1. HfO2/SiO2/(110) Si heterostructure, O atom (bonded to 2 Si at 1.68 to 1.75 Å and 1 Hf at 2.20 Å; 4.4 Å from the defect's centre; 1.9 Å into the amorphous SiO2 from the SiO2/HfO2 interface nearest the channel's upper face) at an O vacancy (charge +2; 0.6 Å into the amorphous SiO2 from the SiO2/HfO2 interface nearest the channel's upper face) in a stack: r²SCAN ΔSCF on HSE06 geometries (remark: atoms' shifts narrowly missed their lab check; one small model of the interface; includes a wider rearrangement of the stack; a final state kept from drawing electrons into an empty level) core-level O 1s binding-energy shift (relative to the same atom without the defect) 2.74 eV
2. metal-insulator-metal stack (amorphous SiO2, Ru(0001) electrodes, O excess of 1.1 atoms/nm²), O atom (bonded to 1 Si at 1.66 Å, 1 Al at 1.88 Å and 1 Ru at 2.20 Å; bonded to the added Al; 1.6 Å into the amorphous SiO2 from the electrode's outer plane) at Al on Ru's site (in the electrode's outer plane) in a stack: LAK ΔSCF on r²SCAN geometries (remark: atoms' shifts narrowly missed their lab check; one small model of the interface) core-level O 1s binding-energy shift (relative to the same atom without the defect) 0.41 eV
3. amorphous HfO2 on amorphous InGaZnO4, O atom (bonded to 3 Hf at 2.06 to 2.24 Å; 1.9 Å into the amorphous HfO2 from the interface) in a stack: HSE06 ΔSCF (remark: atoms' shifts narrowly missed their lab check; one small model of the interface) core-level O 1s binding-energy shift (relative to the mean line inside the amorphous HfO2) 0.32 eV
4. hydroxylated monoclinic ZrO2 (001) facet with 7.5 μ-OH groups per nm², O atom (in C6H17HfN2O; bonded to H and Hf, and to Zr of the surface) of the adsorbed product of the step O-Hf(NEtMe)3* + H2O → O-Hf(NEtMe)2(OH)* + HNEtMe (earlier: Hf(NEtMe)4 binds at O-H and loses NEtMe as HNEtMe), coverage 0.93 per nm²: PBEsol ΔSCF on r²SCAN+rVV10 geometries (remark: not checked against measurements; the product may have lower forms) core-level O 1s binding-energy shift (relative to O bonded to 2 H in gaseous H2O) -3.21 eV
5. amorphous Al2O3 on amorphous InGaZnO4, O atom (bonded to 1 Al at 1.77 Å and 2 In at 2.02 to 2.15 Å; 3.1 Å from the defect's centre; 2.0 Å into the amorphous InGaZnO4 from the interface) at an O vacancy with added S (charge 0; 1.6 Å into the amorphous InGaZnO4 from the interface) in a stack: PBEsol ΔSCF on HSE06 geometries (remark: atoms' shifts narrowly missed their lab check; one small model of the interface) core-level O 1s binding-energy shift (relative to the mean line inside the amorphous InGaZnO4 without the defect) -0.75 eV, initial-state part of the O 1s shift (relative to the mean line inside the amorphous InGaZnO4 without the defect) -1.24 eV, final-state (screening) part of the O 1s shift (relative to the mean line inside the amorphous InGaZnO4 without the defect) 0.49 eV
6. amorphous In2O3, O atom (neighbours In at 2.09 Å (which has 4 O), In at 2.22 Å (6 O), In at 2.24 Å (6 O), In at 2.45 Å (6 O)), defect-free, quenched sample 7: LAK ΔSCF on r²SCAN geometries (remark: not checked against measurements; a learned potential made the glass) core-level O 1s binding-energy shift (relative to its element's mean in the defect-free film) 0.12 eV
7. amorphous Al2O3 on amorphous SiO2, O atom (bonded to 1 Si at 1.66 Å and 2 Al at 1.79 to 1.93 Å; 3.3 Å from the defect's centre; 0.2 Å into the amorphous Al2O3 from the interface) at an O vacancy with added 2 H (charge 0; 0.8 Å into the amorphous Al2O3 from the interface) in a stack: HSE06 ΔSCF (remark: atoms' shifts narrowly missed their lab check; one small model of the interface) core-level O 1s binding-energy shift (relative to the mean line inside the amorphous Al2O3 without the defect) 0.24 eV
8. amorphous 3:2:1 indium-gallium-zinc oxide, O atom (neighbours Ga at 1.93 Å (which has 4 O), In at 2.04 Å (4 O), In at 2.20 Å (5 O), In at 2.50 Å (5 O); 2.03 Å from the defect) at an O vacancy (charge +2; the missing O was bonded to 1 In, 1 Ga and 1 Zn; nearest metals Ga at 2.1 Å, Zn at 2.1 Å, In at 2.2 Å, Ga at 3.1 Å and Ga at 3.3 Å): r²SCAN ΔSCF (remark: not checked against measurements; a learned potential made the glass; without the cell's charged background, about 0.2 eV higher per unit of positive charge) core-level O 1s binding-energy shift (relative to its element's mean in the defect-free film) 1.03 eV
9. amorphous 3:1:1 indium-gallium-zinc oxide, O atom (neighbours In at 2.04 Å (which has 4 O), In at 2.05 Å (6 O), In at 2.10 Å (5 O)), defect-free, quenched sample 6: LAK ΔSCF on r²SCAN geometries (remark: not checked against measurements; a learned potential made the glass) core-level O 1s binding-energy shift (relative to its element's mean in the defect-free film) 0.26 eV
10. MgO [Fm-3m, no. 225], Li-B pair (Li_Mg–B_Mg), charge 0, atom: O with 1 B at 1.40 Å, 4 Mg at 2.17 to 2.47 Å and 1 Li at 2.23 Å, 1.4 Å from the defect: r²SCAN ΔSCF (remark: such values missed their lab check) core-level O 1s binding-energy shift (relative to the perfect crystal) 1.67 eV, initial-state part of the O 1s shift (relative to the perfect crystal) 1.50 eV, final-state (screening) part of the O 1s shift (relative to the perfect crystal) 0.17 eV
11. amorphous oxide of Ga and Zn in the atomic ratio 5:1, O atom (neighbours Ga at 1.83 Å (which has 4 O), Ga at 1.88 Å (4 O), Ga at 1.90 Å (4 O); 3.55 Å from the defect) at an O vacancy with one H 3.9 Å away (charge +1; as H on metal; the missing O was bonded to 3 Ga; the metals nearest to the vacant site are Ga at 1.8 Å, Ga at 2.1 Å, Ga at 2.4 Å, Ga at 2.9 Å and Ga at 3.2 Å): r²SCAN ΔSCF (remark: not checked against measurements; a learned potential made the glass; without the cell's charged background, about 0.2 eV higher per unit of positive charge) core-level O 1s binding-energy shift (relative to its element's mean in the defect-free film) 0.66 eV
12. chlorinated rutile TiO2(110), with 2.6 terminal Cl and 2.6 bridging Cl per nm², O atom (bonded to C, and to Ti of the surface) of intact adsorbed HCOOH, coverage 0.87 per nm²: PBEsol ΔSCF on r²SCAN+rVV10 geometries (remark: not checked against measurements) core-level O 1s binding-energy shift (relative to O bonded to C in gaseous HCOOH) -0.29 eV
13. hydroxylated monoclinic HfO2(001), with 7.6 bridging OH per nm², O atom (bonded to Mo; accepting an H bond from O) of intact adsorbed MoO2Cl2, coverage 0.95 per nm²: PBEsol ΔSCF on r²SCAN+rVV10 geometries (remark: not checked against measurements) core-level O 1s binding-energy shift (relative to O bonded to Mo in gaseous MoO2Cl2) -1.90 eV
14. m-HfO2(001) on a-SiO2, O atom (bonded to 4 Hf at 2.08 to 2.22 Å; 2.6 Å from the defect's centre; 2.4 Å into the monoclinic HfO2 from the interface) at an O vacancy (charge -2; 3.4 Å into the monoclinic HfO2 from the interface) in a stack: PBEsol ΔSCF on HSE06 geometries (remark: atoms' shifts narrowly missed their lab check; one small model of the interface) core-level O 1s binding-energy shift (relative to the same atom without the defect) -0.46 eV, initial-state part of the O 1s shift (relative to the same atom without the defect) -0.35 eV, final-state (screening) part of the O 1s shift (relative to the same atom without the defect) -0.11 eV
15. Pt/a-HfO2/Pt junction with (111)-oriented electrodes, O atom (bonded to 1 H at 0.99 Å and 3 Hf at 2.23 to 2.66 Å; bonded to the added H; 2.8 Å into the amorphous HfO2 from the electrode's outer plane) at H on O's site (1.9 Å into the amorphous HfO2 from the electrode's outer plane) in a stack: LAK ΔSCF on r²SCAN geometries (remark: atoms' shifts narrowly missed their lab check; one small model of the interface; the stack has a lower, rebuilt form; includes a wider rearrangement of the stack; atoms move off their sites; the shift's zero is unsure by a few tenths of an eV) core-level O 1s binding-energy shift (relative to the mean line 3 to 5.5 Å from the metal in the amorphous HfO2 without the defect) 1.09 eV
16. amorphous 10:1:1 indium-gallium-zinc oxide, O atom (of a hydroxyl; neighbours Zn at 2.05 Å (which has 5 O), In at 2.26 Å (6 O), In at 2.27 Å (6 O); H at 0.968 Å; 0.97 Å from the defect) at interstitial H (charge +1; as a hydroxyl; nearest metals Zn at 2.5 Å, In at 2.7 Å, In at 2.8 Å, In at 2.8 Å and In at 3.4 Å): HSE06 ΔSCF on r²SCAN geometries (remark: a learned potential made the glass; without the cell's charged background, about 0.2 eV higher per unit of positive charge) core-level O 1s binding-energy shift (relative to its element's mean in the defect-free film) 1.79 eV
17. amorphous Al2O3 on amorphous InGa3Zn2O8, O atom (bonded to 1 S at 1.50 Å and 1 Zn at 2.04 Å with an angle of 128°; bonded to the added S; 1.5 Å into the amorphous InGa3Zn2O8 from the interface) at an O vacancy with added S (charge +6; 0.3 Å into the amorphous InGa3Zn2O8 from the interface) in a stack: PBEsol ΔSCF on HSE06 geometries (remark: atoms' shifts narrowly missed their lab check; one small model of the interface; includes a wider rearrangement of the stack; an unsure alignment; atoms move off their sites; the passivant doesn't stay bonded at the defect) core-level O 1s binding-energy shift (relative to the same atom without the defect) 2.50 eV, initial-state part of the O 1s shift (relative to the same atom without the defect) 2.26 eV, final-state (screening) part of the O 1s shift (relative to the same atom without the defect) 0.24 eV
18. amorphous Al2O3 layer on a bixbyite-structured In2O3(001) substrate, O atom (bonded to 4 Al at 1.85 to 2.11 Å; 4.6 Å from the defect's centre; 5.1 Å into the amorphous Al2O3 from the interface) at an O vacancy (charge 0; 1.9 Å into the amorphous Al2O3 from the interface) in a stack: r²SCAN ΔSCF on HSE06 geometries (remark: atoms' shifts narrowly missed their lab check; one small model of the interface; includes this model's interface dipole) core-level O 1s binding-energy shift (relative to the mean line inside the bixbyite In2O3 without the defect) 1.63 eV
19. TiN(001)/monoclinic ZrO2(010)/TiN(001) capacitor with excess oxygen (5.5 atoms/nm²), O atom (bonded to 1 Mg at 1.99 Å and 2 Zr at 2.00 to 2.05 Å; bonded to the added Mg; 4.2 Å into the monoclinic ZrO2(010) from the electrode's outer plane) at Mg on Zr's site (3.2 Å into the monoclinic ZrO2(010) from the electrode's outer plane) in a stack: LAK ΔSCF on r²SCAN geometries (remark: atoms' shifts narrowly missed their lab check; one small model of the interface; includes a wider rearrangement of the stack) core-level O 1s binding-energy shift (relative to the same atom without the defect) -0.13 eV
20. SiO2/Si(110), O atom (bonded to 1 B at 1.36 Å and 1 Si at 1.63 Å with an angle of 141°; bonded to the added B; 1.7 Å into the amorphous SiO2 from the interface) at a Si dangling bond (backed by two O and one Si) with B in place of the Si (charge 0; 1.0 Å into the amorphous SiO2 from the interface) in a stack: PBEsol ΔSCF on HSE06 geometries (remark: atoms' shifts narrowly missed their lab check; one small model of the interface) core-level O 1s binding-energy shift (relative to the mean line inside the amorphous SiO2 without the defect) -0.35 eV, initial-state part of the O 1s shift (relative to the mean line inside the amorphous SiO2 without the defect) 0.33 eV, final-state (screening) part of the O 1s shift (relative to the mean line inside the amorphous SiO2 without the defect) -0.68 eV
21. amorphous oxide of In and Ga in the atomic ratio 1:2, O atom (neighbours Ga at 1.88 Å (which has 5 O), Ga at 2.01 Å (6 O), In at 2.17 Å (6 O), In at 2.34 Å (6 O); 2.69 Å from the defect) at an O vacancy (charge +2; the missing O was bonded to 1 In and 2 Ga; nearest metals Ga at 2.1 Å, In at 2.1 Å, Ga at 2.2 Å, Ga at 2.6 Å and Ga at 3.4 Å): LAK ΔSCF on r²SCAN geometries (remark: not checked against measurements; a learned potential made the glass; without the cell's charged background, about 0.2 eV higher per unit of positive charge) core-level O 1s binding-energy shift (relative to its element's mean in the defect-free film) 0.26 eV
22. amorphous oxide of In and Zn in the atomic ratio 1:2, O atom (neighbours Zn at 1.88 Å (which has 4 O), In at 2.10 Å (5 O), In at 2.13 Å (5 O)), defect-free, quenched sample 4: LAK ΔSCF on r²SCAN geometries (remark: not checked against measurements; a learned potential made the glass) core-level O 1s binding-energy shift (relative to its element's mean in the defect-free film) 0.09 eV
23. amorphous In-Ga-Zn oxide (In:Ga:Zn = 1:4:1), O atom (neighbours Ga at 1.81 Å (which has 4 O), Zn at 1.88 Å (4 O), Zn at 2.05 Å (4 O); 2.63 Å from the defect) at an O vacancy (charge +2; the missing O was bonded to 2 In and 1 Ga; nearest metals In at 2.3 Å, Ga at 2.7 Å, In at 2.8 Å, Ga at 3.1 Å and Ga at 3.3 Å): LAK ΔSCF on r²SCAN geometries (remark: not checked against measurements; a learned potential made the glass; without the cell's charged background, about 0.2 eV higher per unit of positive charge) core-level O 1s binding-energy shift (relative to its element's mean in the defect-free film) -0.44 eV
24. α-quartz SiO2 [P3221, no. 154], K-Al pair (K_i–Al_Si), charge 0, atom: O with 1 Si at 1.58 Å, 1 Al at 1.76 Å and 1 K at 2.38 Å, 1.8 Å from the defect: r²SCAN ΔSCF (remark: such values missed their lab check) core-level O 1s binding-energy shift (relative to the perfect crystal) -1.18 eV, initial-state part of the O 1s shift (relative to the perfect crystal) -1.03 eV, final-state (screening) part of the O 1s shift (relative to the perfect crystal) -0.15 eV
25. amorphous 1:3:6 indium-gallium-zinc oxide, O atom (of a hydroxyl; neighbours Zn at 2.02 Å (which has 4 O), Ga at 2.10 Å (5 O), Zn at 2.28 Å (3 O); H at 0.967 Å; 0.97 Å from the defect) at interstitial H (charge -1; as a hydroxyl; nearest metals Zn at 2.3 Å, Zn at 2.5 Å, Ga at 2.6 Å, Ga at 2.6 Å and Zn at 2.7 Å): LAK ΔSCF on r²SCAN geometries (remark: a learned potential made the glass; it may ionize in a larger cell; metals trap two of the electrons, and in HSE06 such forms are almost never as stable as charge +1; without the cell's charged background, about 0.2 eV higher per unit of positive charge) core-level O 1s binding-energy shift (relative to its element's mean in the defect-free film) 1.07 eV
26. SiO2/4H-SiC(11-20) interface, O atom (bonded to 3 Si at 1.67 to 1.79 Å; bonded to the added Si; 1.3 Å into the amorphous SiO2 from the interface) at Si on C's site (charge +2; 0.3 Å into the 4H-SiC from the interface) in a stack: HSE06 ΔSCF (remark: atoms' shifts narrowly missed their lab check; one small model of the interface; includes a wider rearrangement of the stack; atoms move off their sites) core-level O 1s binding-energy shift (relative to the mean line inside the amorphous SiO2 without the defect) 1.83 eV
27. Hf0.5Zr0.5O2/SiO2 on Si(001), O atom (bonded to 1 Si at 1.63 Å, 1 Hf at 2.07 Å and 1 Zr at 2.29 Å; 2.3 Å from the defect's centre; 0.3 Å into the amorphous SiO2 from the SiO2/Hf0.5Zr0.5O2 interface nearest the channel's lower face) at an O vacancy (charge 0; 0.1 Å into the amorphous SiO2 from the SiO2/Hf0.5Zr0.5O2 interface nearest the channel's lower face) in a stack: PBEsol ΔSCF on HSE06 geometries (remark: atoms' shifts narrowly missed their lab check; one small model of the interface) core-level O 1s binding-energy shift (relative to the same atom without the defect) 0.09 eV, initial-state part of the O 1s shift (relative to the same atom without the defect) 0.19 eV, final-state (screening) part of the O 1s shift (relative to the same atom without the defect) -0.10 eV
28. amorphous Al2O3 film on amorphous InGaZn4O7, O atom (bonded to 1 N at 1.33 Å and 2 Zn at 2.01 to 2.07 Å; bonded to the added N; 1.9 Å into the amorphous InGaZn4O7 from the interface) at an O vacancy with added N (charge +4; spin moment 1 μB; 1.7 Å into the amorphous InGaZn4O7 from the interface) in a stack: HSE06 ΔSCF (remark: atoms' shifts narrowly missed their lab check; one small model of the interface; the mean of any spin-split line; includes a wider rearrangement of the stack; atoms move off their sites) core-level O 1s binding-energy shift (relative to the mean line inside the amorphous InGaZn4O7 without the defect) 2.90 eV
29. amorphous oxide of Ga and Zn in the atomic ratio 1:1, O atom (of a hydroxyl; neighbours Ga at 1.83 Å (which has 4 O), Zn at 1.95 Å (4 O); H at 0.996 Å; 1.0 Å from the defect) at interstitial H (charge -1; as a hydroxyl; nearest metals Ga at 2.4 Å, Zn at 2.5 Å, Zn at 2.5 Å, Ga at 2.8 Å and Ga at 3.0 Å): LAK ΔSCF on r²SCAN geometries (remark: a learned potential made the glass; metals trap two of the electrons; without the cell's charged background, about 0.2 eV higher per unit of positive charge) core-level O 1s binding-energy shift (relative to its element's mean in the defect-free film) 1.07 eV
30. amorphous oxide of In and Zn in the atomic ratio 1:5, O atom (neighbours Zn at 1.89 Å (which has 4 O), Zn at 1.96 Å (4 O), Zn at 2.07 Å (5 O), In at 2.24 Å (6 O); 3.65 Å from the defect) at an O vacancy holding one H (charge -1; as H on metal; the missing O was bonded to 2 In and 2 Zn; nearest metals Zn at 1.8 Å, In at 2.3 Å, In at 2.4 Å, Zn at 2.7 Å and Zn at 3.6 Å): HSE06 ΔSCF on r²SCAN geometries (remark: not checked against measurements; a learned potential made the glass; it may ionize in a larger cell; metals trap two of the electrons, and in HSE06 such forms are almost never as stable as charge +1; without the cell's charged background, about 0.2 eV higher per unit of positive charge) core-level O 1s binding-energy shift (relative to its element's mean in the defect-free film) -0.52 eV
31. HfO2 on Si(001), O atom (bonded to 1 Si at 1.64 Å and 1 Hf at 2.07 Å with an angle of 136°; 4.1 Å from the defect's centre; 0.9 Å into the amorphous HfO2 from the interface) at a Si dangling bond (backed by two Si and one O) with added OH (charge 0; 0.4 Å into the amorphous HfO2 from the interface) in a stack: r²SCAN ΔSCF on HSE06 geometries (remark: atoms' shifts narrowly missed their lab check; one small model of the interface) core-level O 1s binding-energy shift (relative to the same atom without the defect) -0.38 eV
32. TiN(001)/a-SiO2/TiN(001) stack with 1.7 extra O atoms per nm², O atom (bonded to 2 Si at 1.64 to 1.76 Å and 1 Ti at 2.17 Å; 3.0 Å from the defect's centre; 2.1 Å into the amorphous SiO2 from the electrode's outer plane) at H on O's site (2.0 Å into the amorphous SiO2 from the electrode's outer plane) in a stack: PBEsol ΔSCF on r²SCAN geometries (remark: atoms' shifts narrowly missed their lab check; one small model of the interface) core-level O 1s binding-energy shift (relative to the same atom without the defect) -0.74 eV, initial-state part of the O 1s shift (relative to the same atom without the defect) -0.37 eV, final-state (screening) part of the O 1s shift (relative to the same atom without the defect) -0.37 eV